Relaxed structures from a DFT study of these cases:
- a Si dangling bond (backed by two Si and one O) with added F near the interface of Al-doped HfO2/SiO2 on Si(001)
- a Si dangling bond (backed by two Si and one O) near the interface of Al-doped HfO2/SiO2 on Si(001)

They can include metastable forms and reference structures, such as a clean host or a free molecule. Learned potentials proposed many of the starting structures, and made any amorphous part.

A periodic cell (Al4FH4Hf30O130Si122, net moment 1 μB), relaxed in r2SCAN:
291
Lattice="10.8885 0 0 0 10.8885 0 1.0586 -0.7859 38.2747" pbc="T T T"
O 2.973 2.795 0.124
Si 9.39 9.193 0.268
Si 1.953 1.55 0.379
Si 9.95 4.245 0.437
Si 6.452 0.766 0.534
Si 1.214 6.502 0.488
Si 7.25 6.918 0.536
Si 4.098 3.851 0.632
Si 4.811 9.927 0.613
Si 0.223 2.606 1.648
Si 0.099 8.127 1.715
Si 8.301 10.771 1.678
Si 5.644 2.583 1.821
Si 2.872 5.443 1.807
Si 8.412 5.361 1.827
Si 5.688 8.124 1.817
Si 2.993 10.84 1.761
Si 9.707 1.266 2.993
Si 1.56 9.449 3.026
Si 1.539 3.989 3.105
Si 7.019 3.984 3.117
Si 4.272 6.78 3.132
Si 4.275 1.289 3.221
Si 9.716 6.767 3.182
Si 7.052 9.432 3.202
Si 0.185 -0.081 4.378
Si 8.398 2.628 4.448
Si 2.908 2.677 4.503
Si 0.201 5.361 4.487
Si 5.642 5.372 4.467
Si 2.916 8.147 4.489
Si 8.374 8.087 4.579
Si 5.638 10.788 4.552
Si 1.515 1.288 5.745
Si 7.042 1.283 5.83
Si 4.297 4.014 5.849
Si 9.708 4.018 5.84
Si 1.584 6.721 5.819
Si 9.775 9.465 5.845
Si 6.974 6.727 5.884
Si 4.209 9.512 5.925
Si 8.392 -0.075 7.198
Si 5.695 2.658 7.194
Si 11.077 2.65 7.191
Si 2.949 5.383 7.202
Si 8.355 5.366 7.24
Si 0.209 8.05 7.195
Si 5.605 8.11 7.238
Si 2.784 0.057 7.366
F 1.724 1.142 8.399
Si 1.602 4.012 8.549
Si 4.405 1.298 8.595
Si 9.732 1.262 8.574
Si 7.018 3.994 8.591
Si 4.298 6.705 8.595
Si 9.741 6.722 8.585
Si 1.548 9.338 8.595
Si 7.039 9.448 8.556
Si 8.367 2.601 9.935
Si 11.152 5.369 9.928
Si 8.38 8.104 9.949
Si 5.729 -0.075 9.963
Si 11.071 -0.138 9.957
Si 2.975 2.656 9.954
Si 5.659 5.349 9.96
Si 2.927 8.04 9.957
Si 9.779 3.96 11.213
Si 4.3 9.443 11.244
Si 1.577 1.245 11.268
Si 4.31 4.005 11.347
Si 7.003 6.751 11.284
Si 7.057 1.27 11.383
Si 1.589 6.72 11.362
Si 9.699 9.459 11.37
Si 8.449 5.365 12.522
Si 2.968 -0.087 12.621
Si 11.076 2.57 12.617
Si 5.68 2.646 12.717
Si 2.983 5.38 12.726
Si 5.598 8.102 12.668
Si 11.09 8.1 12.702
Si 8.361 -0.095 12.818
Si 1.57 3.949 13.903
Si 7.086 4.096 13.929
Si 4.308 1.249 14.038
Si 9.718 6.701 13.992
Si 1.613 9.457 14.007
Si 9.757 1.285 14.146
Si 6.915 9.426 14.119
Si 4.319 6.73 14.153
Si 10.916 5.085 15.215
Si 6.261 5.869 15.232
Si 7.912 7.604 15.187
Si 2.755 2.481 15.273
Si 8.609 3.005 15.317
Si 0.612 0.206 15.358
Si 3.055 8.272 15.447
Si 5.267 10.517 15.477
O 1.665 1.37 15.809
O 9.785 4.048 15.778
O 4.156 9.389 15.914
H 3.367 3.147 16.449
O 0.858 5.579 16.518
H 8.262 7.923 16.59
O 7.828 2.636 16.705
O 6.188 5.374 16.796
O 2.322 7.716 16.811
O 11.173 10.372 16.792
O 5.688 0.304 16.893
Si 1.225 6.761 17.538
O 9.756 1.382 17.858
O 10.746 7.547 17.89
Si 8.347 2.108 18.141
Si 10.543 0.02 18.17
O 4.085 5.089 18.246
Si 5.626 5.563 18.284
Si 6.011 0.135 18.474
O 9.547 9.757 18.702
O 7.266 1.111 18.756
O 5.71 7.084 18.798
O 6.475 9.509 18.758
O 1.785 6.099 18.906
O 8.268 7.556 18.983
Si 9.756 8.176 18.995
O 8.587 3.256 19.254
O 6.409 4.64 19.338
O 0.722 0.327 19.365
Si 3.007 5.179 19.437
Si 6.792 8.093 19.442
O 4.82 0.571 19.477
O 2.539 3.654 19.813
Si 7.613 4.088 20.234
O 10.423 8.013 20.455
O 8.552 5.292 20.822
O 3.659 5.853 20.76
Si 11.186 0.678 20.89
O 9.559 0.931 20.921
O 6.726 8.14 21.054
O 6.874 0.142 21.316
Si 2.289 3.035 21.285
O 0.981 2.071 21.35
Hf 4.912 0.686 21.454
O 6.935 3.232 21.451
Si 8.342 0.435 21.838
O 3.526 2.192 21.921
O 0.655 10.335 21.88
O 1.903 7.849 22.201
O 3.889 10.129 22.193
O 2.012 4.321 22.25
Si 9.091 5.688 22.283
Hf 10.86 8.514 22.27
Hf 3 6.291 22.549
Al 7.588 8.493 22.481
O 8.851 9.842 22.504
O 10.643 5.505 22.635
O 8.912 7.298 22.677
O 8.174 1.351 23.189
O 8.153 4.793 23.291
O 5.454 1.434 23.387
Hf 6.841 2.95 23.429
O 4.208 7.55 23.508
Al 0.841 4.443 23.641
Hf 2.898 9.298 23.634
O 6.935 8.954 24.058
O 5.087 3.774 24.34
O 1.958 5.714 24.334
O 0.787 8.742 24.255
Hf 3.781 2.055 24.44
O 1.946 3.053 24.527
O 2.618 0.3 24.576
O 10.36 3.769 24.637
Hf 8.463 -0.285 24.663
O 10.267 0.529 24.65
Hf 8.745 5.087 25.267
O 6.92 6.163 25.281
Hf 5.573 7.894 25.252
Hf 11.182 2.04 25.409
O 7.515 3.407 25.384
O 3.967 9.244 25.414
O 10.197 6.322 25.773
O 7.532 0.842 25.858
O 4.335 6.319 25.934
O 9.225 9.299 26.016
Hf 5.684 4.705 26.14
Hf 10.976 8.201 26.051
Hf 2.507 5.334 26.21
O 4.302 1.429 26.305
Hf 2.966 -0.198 26.665
O 1.542 1.436 26.847
O 3.858 3.973 26.865
O 1.493 6.865 27.042
O 6.332 8.512 27.033
O 1.414 9.366 27.125
Hf 8.047 2.235 27.184
O 10.052 2.246 27.155
O 0.971 4.317 27.165
O 8.661 4.653 27.344
O 6.242 3.227 27.576
O 6.119 5.849 27.893
O 9.919 7.674 27.867
Hf 10.383 5.676 28.007
Hf 8.632 9.263 28.023
O 3.831 9.069 28.205
O 7.915 0.363 28.327
Hf 4.382 2.419 28.277
O 3.121 0.749 28.535
Hf 0.928 2.62 28.475
Hf 5.591 7.668 28.722
Hf 2.027 8.021 28.687
O 3.575 6.596 28.986
O 10.163 9.982 29.046
O 2.725 3.335 29.166
Hf 7.073 4.701 29.199
O 7.949 2.823 29.42
O 7.591 8.256 29.366
O 5.411 0.94 29.47
O 10.788 4.093 29.471
O 11.627 6.602 29.609
O 5.186 3.888 29.809
O 8.886 5.766 29.771
Hf 3.881 -0.537 29.895
Hf 7.382 1.074 30.078
O 1.864 9.51 30.12
Hf 3.561 5.007 30.202
O 11.682 1.519 30.261
O 6.421 6.312 30.446
O 5.026 8.681 30.468
Hf 10.919 -0.405 30.728
Al 8.053 7.094 30.75
Hf 10.899 5.359 31.041
O 8.895 0.203 31.129
O 1.938 4.85 31.446
O 3.797 -0.044 31.784
O 6.537 0.315 31.823
O 4.01 6.149 31.785
Al 1.192 2.214 31.877
O 9.441 6.629 32.04
O 7.457 8.261 32.006
O 10.075 9.18 32.217
O 10.847 3.475 32.345
Hf 5.401 7.632 32.255
O 0.907 7.078 32.518
O 11.442 0.677 32.612
O 2.725 2.488 32.629
Si 5.123 0.022 32.666
Hf 7.958 10.036 32.739
Si 10.356 7.717 32.891
O 7.253 3.462 33.119
Hf 2.528 6.031 33.233
O 6.25 6.069 33.201
O 5.629 9.486 33.245
O 3.491 8.009 33.339
O 5.09 1.402 33.483
O 4.659 3.943 33.508
O 9.136 1.432 33.587
Si 3.912 2.504 33.703
Si 6.162 4.572 33.73
Si 10.668 0.955 34.018
Si 10.926 3.735 34.014
Si 8.269 2.738 34.189
O 1.033 4.94 34.2
O 9.391 3.87 34.548
O 10.084 7.995 34.485
O 3.453 -0.426 34.648
O 11.387 2.272 34.634
O 7.59 -0.453 34.662
Si 3.186 8.87 34.695
O 10.65 -0.335 34.967
O 3.466 5.867 34.978
O 1.606 8.637 34.974
O 3.482 2.132 35.236
O 6.583 4.595 35.276
O 7.46 2.07 35.407
Si 10.995 9.018 35.419
Si 7.053 0.541 35.824
Si 3.856 0.652 35.83
O 4.029 8.23 35.914
O 5.445 0.478 36.136
Si 3.89 6.652 36.304
Si 6.35 4.957 36.809
O 5.288 6.161 36.941
O 10.834 8.908 37.012
O 2.886 0.253 37.082
O 7.832 0.24 37.211
H 10.343 2.915 37.499
O 5.821 3.631 37.539
O 7.736 5.42 37.464
O 2.775 6.53 37.453
H 5.605 8.817 37.471
O 1.238 4.568 38.218
O 9.37 7.229 38.236

A periodic cell (Al4FH4Hf30O130Si122, net moment 1 μB), relaxed in r2SCAN:
291
Lattice="10.8885 0 0 0 10.8885 0 1.0586 -0.7859 38.2747" pbc="T T T"
O 2.983 2.794 0.127
Si 9.396 9.197 0.27
Si 1.954 1.555 0.382
Si 9.959 4.242 0.433
Si 6.461 0.767 0.54
Si 1.22 6.505 0.498
Si 7.253 6.918 0.529
Si 4.105 3.852 0.638
Si 4.812 9.932 0.609
Si 0.227 2.61 1.656
Si 0.104 8.137 1.718
Si 8.316 10.775 1.684
Si 5.652 2.584 1.828
Si 2.873 5.435 1.817
Si 8.413 5.352 1.812
Si 5.684 8.123 1.802
Si 2.99 10.841 1.755
Si 9.724 1.266 3.014
Si 1.551 9.472 3.039
Si 1.548 3.98 3.122
Si 7.03 3.983 3.124
Si 4.276 6.78 3.13
Si 4.264 1.294 3.212
Si 9.718 6.76 3.162
Si 7.058 9.421 3.186
Si 0.199 -0.063 4.429
Si 5.649 -0.092 4.508
Si 8.403 2.627 4.466
Si 2.91 2.664 4.527
Si 0.207 5.377 4.476
Si 5.65 5.375 4.465
Si 2.9 8.133 4.477
Si 8.378 8.07 4.557
Si 6.994 1.297 5.827
Si 4.294 4.028 5.838
Si 9.724 4.041 5.834
Si 1.57 6.731 5.837
Si 9.733 9.458 5.845
Si 1.547 1.31 5.856
Si 6.991 6.715 5.875
Si 4.277 9.456 5.872
Si 2.926 -0.067 7.239
Si 8.295 -0.087 7.184
Si 0.211 2.741 7.212
Si 5.651 2.664 7.202
Si 2.953 5.391 7.2
Si 8.358 5.36 7.239
Si 0.208 8.079 7.212
Si 5.626 8.076 7.236
F 10.975 0.07 7.36
Si 9.854 1.146 8.448
Si 4.311 1.292 8.579
Si 1.602 4.049 8.567
Si 7.037 3.959 8.589
Si 4.3 6.7 8.593
Si 9.744 6.728 8.588
Si 1.567 9.421 8.606
Si 6.99 9.455 8.571
Si 8.425 2.539 9.88
Si 2.932 2.651 9.941
Si 5.671 5.335 9.948
Si 2.934 8.059 9.947
Si 8.373 8.117 9.943
Si 5.675 -0.062 9.963
Si 11.087 -0.13 10.038
Si 11.135 5.378 9.95
Si 9.758 3.941 11.197
Si 1.582 1.255 11.292
Si 7.061 1.277 11.345
Si 4.309 3.988 11.324
Si 7.006 6.748 11.28
Si 4.297 9.436 11.26
Si 1.591 6.733 11.352
Si 9.696 9.445 11.393
Si 8.447 5.358 12.519
Si 2.974 -0.088 12.633
Si 11.067 2.586 12.619
Si 5.681 2.635 12.703
Si 2.982 5.375 12.707
Si 5.604 8.098 12.672
Si 11.092 8.09 12.716
Si 8.345 -0.093 12.808
Si 1.571 3.954 13.902
Si 7.078 4.092 13.921
Si 4.316 1.246 14.043
Si 9.716 6.689 13.996
Si 1.609 9.46 14.011
Si 9.751 1.283 14.136
Si 4.319 6.72 14.142
Si 6.92 9.421 14.123
Si 10.914 5.079 15.222
Si 6.259 5.863 15.232
Si 7.913 7.598 15.19
Si 2.756 2.482 15.27
Si 8.603 2.999 15.311
Si 0.606 0.208 15.358
Si 3.054 8.265 15.441
Si 5.27 10.509 15.48
O 1.659 1.375 15.801
O 9.782 4.038 15.773
O 4.16 9.376 15.909
H 3.365 3.145 16.45
O 0.848 5.568 16.532
H 8.261 7.91 16.596
O 7.821 2.631 16.698
O 6.185 5.369 16.796
O 2.319 7.705 16.802
O 11.171 10.377 16.793
O 5.684 0.295 16.897
Si 1.223 6.758 17.54
O 9.749 1.382 17.856
O 10.748 7.552 17.891
Si 8.341 2.11 18.137
Si 10.54 0.023 18.172
O 4.085 5.092 18.249
Si 5.626 5.564 18.285
Si 6.01 0.133 18.479
O 9.547 9.758 18.705
O 7.26 1.116 18.757
O 5.712 7.087 18.794
O 6.482 9.51 18.763
O 1.787 6.103 18.91
O 8.271 7.555 18.986
Si 9.759 8.177 18.998
O 8.584 3.26 19.246
O 6.409 4.646 19.343
O 0.718 0.333 19.365
Si 3.008 5.182 19.441
Si 6.795 8.092 19.444
O 4.816 0.565 19.479
O 2.538 3.657 19.814
Si 7.614 4.09 20.235
O 10.427 8.014 20.456
O 8.557 5.29 20.823
O 3.66 5.855 20.763
Si 11.183 0.683 20.891
O 9.556 0.934 20.922
O 6.727 8.137 21.056
O 6.872 0.142 21.317
Si 2.289 3.037 21.286
O 0.978 2.076 21.351
Hf 4.909 0.685 21.457
O 6.938 3.232 21.451
Si 8.339 0.436 21.839
O 3.525 2.191 21.918
O 0.654 10.339 21.88
O 1.903 7.849 22.206
O 3.889 10.127 22.197
O 2.014 4.322 22.252
Si 9.093 5.687 22.285
Hf 10.862 8.518 22.272
Al 7.589 8.492 22.483
O 8.851 9.843 22.503
O 10.644 5.501 22.639
Hf 3 6.292 22.553
O 8.915 7.298 22.676
O 8.172 1.351 23.191
O 8.153 4.794 23.293
O 5.452 1.435 23.388
Hf 6.84 2.952 23.431
O 4.209 7.549 23.512
Al 0.843 4.44 23.645
Hf 2.9 9.297 23.64
O 6.936 8.954 24.059
O 5.087 3.775 24.341
O 1.961 5.71 24.339
O 0.787 8.744 24.257
Hf 3.781 2.055 24.445
O 1.943 3.046 24.522
O 2.62 0.298 24.58
O 10.36 3.769 24.64
Hf 8.461 -0.284 24.665
O 10.266 0.528 24.651
Hf 8.747 5.087 25.269
O 6.921 6.164 25.283
Hf 5.575 7.894 25.256
Hf 11.181 2.039 25.41
O 7.514 3.407 25.385
O 3.969 9.243 25.419
O 10.197 6.324 25.773
O 7.532 0.844 25.861
O 4.337 6.321 25.939
O 9.223 9.301 26.019
Hf 5.685 4.705 26.142
Hf 10.974 8.203 26.054
Hf 2.508 5.34 26.217
O 4.303 1.43 26.308
Hf 2.966 -0.198 26.669
O 1.543 1.438 26.848
O 3.858 3.973 26.865
O 1.491 6.869 27.045
O 6.333 8.513 27.036
O 1.413 9.368 27.128
Hf 8.048 2.236 27.187
O 10.052 2.246 27.157
O 0.972 4.32 27.166
O 8.662 4.654 27.345
O 6.242 3.228 27.578
O 6.12 5.85 27.895
O 9.917 7.674 27.868
Hf 10.383 5.678 28.009
Hf 8.63 9.264 28.026
O 3.83 9.072 28.207
O 7.914 0.364 28.329
Hf 4.382 2.421 28.28
O 3.121 0.751 28.538
Hf 0.929 2.622 28.477
Hf 5.591 7.669 28.726
Hf 2.026 8.024 28.691
O 3.574 6.597 28.986
O 10.162 9.982 29.048
O 2.725 3.338 29.167
Hf 7.073 4.702 29.201
O 7.95 2.824 29.421
O 7.591 8.257 29.369
O 5.411 0.942 29.472
O 10.79 4.096 29.473
O 11.626 6.605 29.611
O 5.187 3.889 29.811
O 8.886 5.768 29.773
Hf 3.882 -0.535 29.898
Hf 7.382 1.076 30.081
O 1.864 9.512 30.123
Hf 3.562 5.009 30.206
O 11.681 1.521 30.262
O 6.42 6.313 30.448
O 5.026 8.682 30.471
Hf 10.918 -0.404 30.731
Al 8.053 7.095 30.753
Hf 10.9 5.362 31.044
O 8.895 0.204 31.131
O 1.938 4.853 31.449
O 3.797 -0.043 31.787
O 6.537 0.318 31.826
O 4.01 6.154 31.787
Al 1.19 2.216 31.878
O 9.441 6.631 32.042
O 7.456 8.262 32.009
O 10.074 9.181 32.219
O 10.847 3.478 32.346
Hf 5.401 7.635 32.259
O 0.907 7.08 32.52
O 11.44 0.679 32.613
O 2.724 2.488 32.629
Si 5.123 0.025 32.669
Hf 7.957 10.038 32.742
Si 10.356 7.719 32.894
O 7.251 3.464 33.119
Hf 2.529 6.034 33.237
O 6.249 6.071 33.203
O 5.631 9.49 33.248
O 3.492 8.013 33.342
O 5.09 1.407 33.484
O 4.655 3.947 33.503
O 9.135 1.435 33.587
Si 3.911 2.507 33.702
Si 6.16 4.573 33.729
Si 10.667 0.958 34.019
Si 10.925 3.738 34.016
Si 8.267 2.741 34.19
O 1.033 4.943 34.201
O 9.389 3.874 34.547
O 10.083 7.997 34.487
O 11.386 2.275 34.635
O 7.59 -0.45 34.666
O 3.455 -0.421 34.651
Si 3.186 8.875 34.698
O 10.648 -0.332 34.968
O 3.466 5.871 34.982
O 1.604 8.642 34.971
O 3.482 2.137 35.237
O 6.576 4.59 35.276
O 7.462 2.072 35.409
Si 10.995 9.021 35.421
Si 7.054 0.544 35.829
Si 3.856 0.657 35.832
O 4.026 8.234 35.918
O 5.446 0.483 36.138
Si 3.894 6.656 36.307
Si 6.355 4.961 36.808
O 5.296 6.168 36.938
O 10.837 8.911 37.013
O 2.883 0.263 37.083
O 7.835 0.244 37.215
O 7.746 5.427 37.45
H 10.372 2.904 37.488
O 5.828 3.641 37.549
O 2.785 6.529 37.462
H 5.607 8.837 37.464
O 1.243 4.574 38.224
O 9.374 7.233 38.24

A periodic cell (Al4FH4Hf30O130Si122, net moment 1 μB), relaxed in r2SCAN:
291
Lattice="10.8885 0 0 0 10.8885 0 1.0586 -0.7859 38.2747" pbc="T T T"
O 2.968 2.804 0.109
Si 9.386 9.213 0.262
Si 1.937 1.567 0.367
Si 9.946 4.262 0.436
Si 6.447 0.782 0.541
Si 1.214 6.517 0.501
Si 7.246 6.934 0.52
Si 4.09 3.861 0.627
Si 4.804 9.944 0.612
Si 0.216 2.623 1.646
Si 2.968 -0.035 1.738
Si 0.094 8.157 1.704
Si 8.303 10.787 1.675
Si 5.629 2.599 1.821
Si 2.866 5.439 1.814
Si 8.402 5.377 1.809
Si 5.681 8.131 1.799
Si 9.71 1.281 3.003
Si 1.55 9.476 3.035
Si 1.525 3.995 3.12
Si 7.014 4.001 3.109
Si 4.271 6.785 3.125
Si 4.225 1.312 3.198
Si 9.702 6.799 3.154
Si 7.041 9.447 3.184
Si 0.194 -0.054 4.409
Si 8.388 2.644 4.436
Si 0.188 5.413 4.447
Si 5.61 -0.07 4.476
Si 2.882 2.678 4.525
Si 5.642 5.386 4.459
Si 2.898 8.136 4.466
Si 8.365 8.101 4.554
Si 1.534 1.283 5.847
Si 6.973 1.312 5.782
Si 4.279 4.035 5.838
Si 9.713 4.056 5.796
Si 1.562 6.744 5.828
Si 9.761 9.475 5.833
Si 6.988 6.734 5.876
Si 4.263 9.467 5.864
Si 8.304 -0.08 7.092
Si 0.213 2.731 7.132
Si 2.913 -0.056 7.231
Si 5.643 2.667 7.184
Si 2.933 5.393 7.195
Si 8.357 5.367 7.219
Si 5.631 8.103 7.231
Si 11.085 8.088 7.202
Si 9.299 1.708 8.155
Si 4.306 1.302 8.573
Si 1.591 4.016 8.558
Si 6.94 4.058 8.573
Si 4.275 6.732 8.587
Si 9.736 6.732 8.582
Si 1.607 9.38 8.568
Si 7.033 9.477 8.56
F 10.283 0.64 9.356
Si 5.683 -0.058 9.938
Si 2.944 2.647 9.939
Si 11.136 5.374 9.926
Si 8.384 8.112 9.939
Si 8.251 2.717 9.952
Si 5.617 5.395 9.961
Si 2.937 8.062 9.963
Si 0.446 10.518 10.228
Si 9.774 3.96 11.214
Si 4.309 3.987 11.339
Si 7.015 6.753 11.294
Si 4.323 9.438 11.265
Si 1.671 1.243 11.356
Si 7.042 1.264 11.366
Si 1.595 6.711 11.358
Si 9.721 9.35 11.458
Si 8.463 5.366 12.528
Si 11.064 2.552 12.602
Si 3.039 -0.105 12.68
Si 5.684 2.633 12.72
Si 2.985 5.361 12.711
Si 5.615 8.089 12.672
Si 8.373 -0.104 12.796
Si 11.12 8.027 12.776
Si 1.556 3.94 13.891
Si 7.093 4.095 13.928
Si 1.635 9.447 14.03
Si 4.338 1.258 14.093
Si 9.754 1.27 14.142
Si 4.322 6.715 14.148
Si 9.712 6.665 14.05
Si 6.928 9.421 14.115
Si 10.913 5.049 15.241
Si 6.261 5.861 15.234
Si 7.904 7.602 15.205
Si 2.744 2.483 15.274
Si 8.605 2.983 15.316
Si 0.612 0.196 15.356
Si 3.075 8.257 15.456
Si 5.294 10.504 15.494
O 1.653 1.371 15.807
O 9.797 3.996 15.806
O 4.192 9.36 15.922
H 3.328 3.172 16.451
O 0.876 5.544 16.532
H 8.235 7.93 16.611
O 7.817 2.603 16.698
O 6.192 5.356 16.796
O 2.337 7.69 16.813
O 11.176 10.36 16.789
O 5.716 0.279 16.912
Si 1.239 6.738 17.543
O 9.753 1.363 17.852
O 10.757 7.526 17.886
Si 8.348 2.095 18.139
Si 10.547 0.006 18.169
O 4.095 5.081 18.251
Si 5.636 5.552 18.285
Si 6.028 0.118 18.495
O 9.559 9.737 18.701
O 7.273 1.107 18.778
O 5.724 7.075 18.793
O 6.502 9.497 18.778
O 1.797 6.086 18.916
O 8.285 7.535 18.991
Si 9.772 8.156 18.997
O 8.598 3.253 19.238
O 6.421 4.634 19.342
O 0.725 0.321 19.361
Si 3.021 5.168 19.445
O 4.827 0.55 19.486
Si 6.809 8.074 19.45
O 2.555 3.642 19.817
Si 7.628 4.079 20.232
O 10.444 7.997 20.454
O 8.57 5.278 20.822
O 3.674 5.842 20.767
Si 11.191 0.671 20.887
O 9.563 0.922 20.918
O 6.737 8.114 21.062
O 6.879 0.124 21.324
O 0.986 2.064 21.346
Si 2.297 3.024 21.289
O 6.952 3.22 21.448
Hf 4.918 0.672 21.464
Si 8.348 0.425 21.838
O 3.53 2.177 21.926
O 0.662 10.327 21.876
O 1.912 7.836 22.208
O 3.897 10.114 22.199
O 2.021 4.313 22.25
Si 9.103 5.677 22.285
Hf 10.871 8.506 22.271
Al 7.6 8.482 22.485
O 8.861 9.833 22.503
O 10.653 5.491 22.64
Hf 3.011 6.28 22.555
O 8.927 7.289 22.675
O 8.181 1.344 23.188
O 8.159 4.788 23.291
O 5.462 1.427 23.39
Hf 6.848 2.945 23.429
O 4.217 7.539 23.515
Al 0.851 4.428 23.646
Hf 2.906 9.287 23.643
O 6.944 8.948 24.059
O 5.092 3.77 24.337
O 1.972 5.695 24.342
O 0.794 8.736 24.256
Hf 3.785 2.049 24.44
O 1.942 3.026 24.508
O 2.628 0.289 24.578
O 10.271 0.517 24.648
O 10.364 3.763 24.642
Hf 8.464 -0.289 24.663
Hf 8.754 5.083 25.267
O 6.926 6.159 25.28
Hf 5.584 7.889 25.256
Hf 11.183 2.03 25.407
O 7.518 3.404 25.383
O 3.976 9.236 25.42
O 10.202 6.323 25.768
O 7.537 0.842 25.858
O 4.344 6.321 25.942
O 9.224 9.298 26.017
Hf 5.69 4.7 26.139
Hf 10.974 8.203 26.054
Hf 2.516 5.345 26.224
O 4.306 1.426 26.306
Hf 2.972 -0.201 26.668
O 1.548 1.436 26.845
O 3.861 3.97 26.86
O 1.49 6.871 27.046
O 6.342 8.512 27.036
O 1.415 9.368 27.127
Hf 8.052 2.234 27.186
O 10.056 2.243 27.155
O 0.977 4.32 27.162
O 8.667 4.652 27.343
O 6.245 3.226 27.575
O 6.124 5.847 27.892
O 9.912 7.671 27.864
Hf 10.387 5.677 28.007
Hf 8.627 9.261 28.023
O 3.833 9.071 28.205
O 7.915 0.363 28.327
Hf 4.384 2.419 28.278
O 3.122 0.751 28.536
Hf 0.931 2.623 28.472
Hf 5.594 7.666 28.724
Hf 2.028 8.025 28.691
O 3.574 6.593 28.981
O 10.161 9.977 29.045
O 2.728 3.339 29.164
Hf 7.075 4.701 29.2
O 7.953 2.823 29.419
O 7.59 8.256 29.37
O 5.412 0.941 29.47
O 10.793 4.098 29.469
O 11.624 6.61 29.609
O 5.189 3.888 29.81
O 8.886 5.766 29.774
Hf 3.883 -0.534 29.896
Hf 7.383 1.076 30.078
O 1.865 9.514 30.121
Hf 3.564 5.009 30.205
O 11.679 1.522 30.255
O 6.42 6.312 30.445
O 5.026 8.682 30.467
Hf 10.916 -0.404 30.726
Al 8.051 7.095 30.754
Hf 10.898 5.365 31.041
O 8.894 0.203 31.128
O 1.938 4.856 31.444
O 3.797 -0.041 31.784
O 6.537 0.321 31.825
O 4.008 6.16 31.783
Al 1.187 2.22 31.87
O 9.439 6.632 32.041
O 7.455 8.265 32.008
O 10.074 9.183 32.215
O 10.844 3.482 32.339
Hf 5.398 7.642 32.258
O 0.905 7.082 32.517
O 11.436 0.684 32.607
O 2.722 2.492 32.616
Si 5.122 0.031 32.667
Hf 7.955 10.041 32.742
Si 10.354 7.721 32.891
O 7.246 3.47 33.112
Hf 2.527 6.038 33.233
O 6.247 6.077 33.198
O 5.629 9.495 33.247
O 3.49 8.018 33.339
O 5.088 1.415 33.477
O 4.649 3.955 33.495
O 9.129 1.441 33.579
Si 3.907 2.514 33.692
Si 6.155 4.579 33.723
Si 10.661 0.963 34.011
Si 10.921 3.742 34.009
Si 8.262 2.747 34.183
O 1.031 4.945 34.195
O 9.385 3.879 34.539
O 10.079 8.001 34.484
O 3.451 -0.414 34.641
O 11.381 2.279 34.629
O 7.585 -0.443 34.665
Si 3.181 8.882 34.693
O 10.638 -0.327 34.958
O 3.459 5.879 34.981
O 1.599 8.651 34.964
O 3.474 2.146 35.225
O 6.572 4.597 35.27
O 7.456 2.08 35.403
Si 10.989 9.029 35.414
Si 7.046 0.553 35.825
Si 3.847 0.666 35.823
O 4.018 8.245 35.916
O 5.436 0.493 36.131
Si 3.889 6.666 36.306
Si 6.349 4.971 36.801
O 5.295 6.182 36.929
O 10.831 8.927 37.006
O 2.867 0.274 37.068
O 7.82 0.257 37.215
O 7.74 5.433 37.445
H 10.352 2.928 37.492
O 5.815 3.652 37.538
O 2.786 6.537 37.464
H 5.607 8.845 37.466
O 1.235 4.588 38.225
O 9.363 7.25 38.225
